{"formula": "Ag2GaBSe4(121) surface", "sg": "I-4", "xc": "r2SCAN meta-GGA", "surface energy σ [J/m^2]": 0.41}
{"formula": "PbCu4Au3O12", "sg": "Im-3", "case": "(111) surface", "xc": "r2SCAN meta-GGA", "surface energy σ [J/m^2]": 1.22}
{"formula": "BiCuCl2F2", "sg": "C2/c", "case": "(031) surface", "xc": "r2SCAN meta-GGA", "surface energy σ [J/m^2]": 0.08}
{"formula": "BaBi2Te4", "sg": "Pnma", "case": "(201) surface", "xc": "r2SCAN+rVV10", "remark": "may be polar", "surface energy σ [J/m^2]": 0.48}
{"formula": "SnGe7", "sg": "P-43m", "case": "(311) surface", "xc": "r2SCAN+rVV10", "surface energy σ [J/m^2]": 1.12}
{"formula": "BaTi8NbGa26AlO5(001) surface", "sg": "Amm2", "xc": "r2SCAN meta-GGA", "surface energy σ [J/m^2]": 0.63}
{"formula": "LaYMgO4", "sg": "I4mm", "case": "(103) surface", "xc": "r2SCAN meta-GGA", "remark": "may be polar", "surface energy σ [J/m^2]": 1.39}
{"formula": "K2TaVN4", "sg": "Pbca", "case": "(011) surface", "xc": "r2SCAN meta-GGA", "surface energy σ [J/m^2]": 1.50}